| Crystal | Space group | System | Functional | Remark | Result |
|---|---|---|---|---|---|
| AlMnTlF6 | P312, #149 | Tl_i (q = 0) center, 27 atoms per supercell | r2SCAN | doubtful | total magnetic moment per cell 14 μB |
| (1 0 0) RhWNb6 surface | I4/mmm, #139 | 11.4 Å thick layer | EV93 | - | near-Fermi-level density of states (DOS, window half-width ≈ 0.2 eV) 1.024 states/eV per atom |
| ZnCdMgTe3 | Imm2, #44 | - | HISS | - | computed VBM–CBM gap 2.48 eV |
| Pd3Pt2Ba8 | C2/m, #12 | V_Pd (q = 0) center (site 1 of 2), 26-atom cell, μi = μi(pure element) | PBEsol | - | formation enthalpy 0.36 eV |
| (10-11) CuAg6 surface | R-3, #148 | 14.2 Å thick layer | PBEsol | - | specific surface energy 1.26 J/m2 |
| CdNa2Cl4 | Cmmm, #65 | - | HSE06 | - | computed VBM–CBM gap 5.21 eV |
| BiSr5As2 | Fmmm, #69 | - | PBEsol | - | near-Fermi-level density of states (DOS, window half-width ≈ 0.4 eV) 0.312 states/eV per atom |
| SrZnGa | P63/mmc | (11-20) surface, 9.1 Å film | r2SCAN | - | specific surface energy 0.94 J/m2 |
| Al3Pt2Ni2Si5 | Fmm2, #42 | - | MACE-MPA-0 (machine-learned potential) | - | ΔEf -0.58 eV atom⁻¹ |
| (11-20) Pd3Co surface | R-3m, #166 | 8.1 Å thick layer | r2SCAN | - | magnetic moment per atom 0.78 μB/atom |
| (1 1 0) Mo6WTa2 surface | C2/m, #12 | 8.4 Å thick layer | PBEsol | - | specific surface energy 3.48 J/m2 |
| WTaN | P4/nmm, #129 | - | r2SCAN | - | near-Fermi-level density of states (DOS, window half-width ≈ 0.4 eV) 0.263 states/eV per atom; G_VRH 192.3 GPa; polycrystalline Young's modulus (Hill) 484.9 GPa; elastic modulus C11 622.7 GPa; elastic modulus C12 222.8 GPa; elastic modulus C13 201.8 GPa |
| ordered Mg0.5Cd0.5S | Pmmn, #59 | Se_S center (next to 4 Cd and 2 Mg), sublattice concentration 1/16 | HSE06 | - | computed largest Eg near the Fermi energy 2.092 eV; computed energy gap between occupied and unoccupied states 2.092 eV |
| Pb3ZnCa5 | P63/mcm, #193 | - | r2SCAN | - | ΔEf -0.59 eV atom⁻¹ |
| Ir2CoAl | P3m1 | - | PBEsol | - | elastic modulus C12 163.3 GPa; elastic modulus C13 140.2 GPa; elastic modulus C33 475.4 GPa; elastic modulus C44 106.8 GPa; maximum atom-resolved spin moment 1.052 μB; Poisson's ratio (Voigt–Reuss–Hill average) 0.275 |
| RuSr2BaO5 | Imm2, #44 | - | SevenNet-0 (machine-learned potential) | - | Γ-point frequency of the computational cell's topmost phonon branch 568.4 cm^-1; E_mix (ref. Ba3RuO5 and Sr3RuO5, both Immm) 42.55 meV atom⁻¹ |